Computed values

The reaction [C8H17S]* + Ru(tmm)(CO)3 → [C8H17S]Ru(tmm)(CO)2* + CO (Ru(tmm)(CO)3 = tricarbonyl(trimethylenemethane)ruthenium) at a full inhibitor layer of 1-octanethiol (bound by OctSH → C8H17S* + ½ H2; 5.6 per nm²), less one molecule per cell, on TiN (100), bare (1.78 nm² surface unit cell) was studied in optB88-vdW//r2SCAN+rVV10 (remark: not checked against measurements; from a constrained structure, not a true saddle; the reference layer relaxed to a lower form), where its transition-state energy relative to the separated reactants equals 2.80 eV.
The reaction RuO4 → RuO3* + O* at a full inhibitor layer of butyltrihydroxysilane (bound by Si(nBu)(OH)3 → SiC4H11O3* + ½ H2; 5.1 per nm²), less one molecule per cell, on Ru (0001), bare (1.57 nm² surface unit cell) was studied in r2SCAN+rVV10 (remark: not checked against measurements; from a constrained structure, not a true saddle; the reference layer relaxed to a lower form; the top may be a constrained point on the way into the layer), where its transition-state energy relative to the separated reactants equals -0.59 eV and its E_TS(inhibited) − E_TS(uninhibited), each at its best site equals 4.67 eV.
The reaction W(CO)6 → W(CO)5* + CO* at a full inhibitor layer of butanethiol (bound by BuSH → C4H9S* + ½ H2; 6.1 per nm²), less one molecule per cell, on bare W(110) (1.48 nm² cell) was studied in optB88-vdW//r2SCAN+rVV10 (remark: not checked against measurements; a structure isn't fully relaxed; the reference layer relaxed to a lower form; the top may be a constrained point on the way into the layer; the true top may be higher), where its transition-state energy relative to the separated reactants equals 2.19 eV and its E_TS(inhibited) − E_TS(uninhibited), each at its best site equals 6.43 eV.
The reaction O-H* + HfCl4 → O-HfCl3* + HCl at a full inhibitor layer of phenylphosphonic acid (bound by PhPO3H2 + OH* → PC6H5O3* + H* + H2O; 3.3 per nm²), less one molecule per cell, on amorphous HfO₂ surface with an OH density of 6.7 nm⁻² (1.19 nm² surface unit cell) was studied in HSE06-D3(BJ)//r2SCAN+rVV10 (remark: not checked against measurements; from a constrained structure, not a true saddle; one patch of a glass that a learned potential made; the true top may be higher), where its transition-state energy relative to the separated reactants equals -0.39 eV, its activation energy from the adsorbed state equals 1.27 eV and its E_TS(inhibited) − E_TS(uninhibited), each at its best site equals 1.38 eV.
The reaction [C6H5N]H* + Hf(NMe2)4 → [C6H5N]Hf(NMe2)3* + HNMe2 (Hf(NMe2)4 = tetrakis(dimethylamido)hafnium) at a full inhibitor layer of aniline (bound by aniline → C6H6N* + H*; 1.4 per nm²) on dried a-SiO₂ substrate with strained Si exposed at the surface and free OH at 1.4 groups/nm² (1.45 nm² surface unit cell) was studied in rev-vdW-DF2//r2SCAN+rVV10 (remark: not checked against measurements; a higher saddle may lie on the way; an unconfirmed saddle; one patch of a glass that a learned potential made; the slab has a lower form), where its transition-state energy relative to the separated reactants equals -0.20 eV and its activation energy from the adsorbed state equals 1.43 eV.
The reaction RuCpEt(CO)2 → Ru(C5H5)Et(CO)* + CO* (RuCpEt(CO)2 = dicarbonyl(cyclopentadienyl)(ethyl)ruthenium) at a full inhibitor layer of aniline (bound by aniline → C6H6N* + ½ H2; 5.4 per nm²), less one molecule per cell, on Cu (111), bare (1.48 nm² surface unit cell) was studied in r2SCAN+rVV10 (remark: not checked against measurements; a lower path may exist; a surface atom is drawn up, over an unknown barrier; from a constrained structure, not a true saddle; the inhibitors move aside, over an unknown barrier), where its transition-state energy relative to the separated reactants equals 2.93 eV, its activation energy from the adsorbed state equals 3.50 eV and its E_TS(inhibited) − E_TS(uninhibited), each at its best site equals 3.65 eV.